Simulation summary

compound, symmetry, method, heat of formation [eV/atom], experiment
EuPt₂Si₂, I4/mmm, DFT (r2SCAN), -1.00, -
K2NaGaSb2, Ibam, r2SCAN+rVV10, -0.56, -
CuIn₃La₂, Pmm2, DFT (r2SCAN), -0.55, -
AsBi₃Ga₄, P4̄3m, r2SCAN+rVV10, -0.06, -
BaMgAlSn2, I-4m2, DFT (r2SCAN), -0.45, -
C₁₄H₉IN₂, P1̄, r2SCAN+rVV10, 0.10, -
F₆KRuTl, I4̄m2, DFT (r2SCAN), -2.31, -
Co₂MgV, P4/mmm, DFT (r2SCAN), -0.04, -
Co2Ni3Rh2, C2/m, DFT (r2SCAN), 0.03, -
H₂TeU, Pmmn, DFT (r2SCAN), -0.69, -
MgF2, Imma, DFT (r2SCAN), -3.67, MgF2 (P42/mnm): formation enthalpy = -1113.7 kJ/mol (298 K)
C₃₀H₂₀Cu₄N₂O₁₆, P1̄, r2SCAN+rVV10, -0.41, -
Ru₂UZn, P4/mmm, DFT (r2SCAN), -0.38, -
Ni5Al, Cmmm, DFT (r2SCAN), -0.27, -
Bi2MnIrO8, Cmmm, r2SCAN+U, -1.22, -
B₂Fe₅Sc₂W, P4/mbm, DFT (r2SCAN), -0.13, -